Formula & Space group & System & Method & Remark & Energy of the cheapest swap of two unlike atoms [eV] \\
\hline
CuTe4V2 & C2/m, no. 12 & elements: metals & r2SCAN+rVV10 & - & 0.38 \\
AgTe2Y & P-421m, no. 113 & - & r2SCAN+rVV10 & - & 1.00 \\
AlNbRu2 & Fm-3m, no. 225 & - & r2SCAN & - & 1.15 \\
CoGeSc & Pnma, no. 62 & elements: metals & r2SCAN & - & 2.58 \\
FeRh7 & P4332, no. 212 & elements: metals & r2SCAN & - & -0.02 \\
Ba4Ag4Si2Te9 & Pbam & - & r2SCAN & another defect is cheaper & 2.03 \\
Rh3Si4 & Pnma, no. 62 & - & r2SCAN & - & 1.37 \\
FeGa2Mn & I4/mmm, no. 139 & elements: metals & r2SCAN & - & 0.03 \\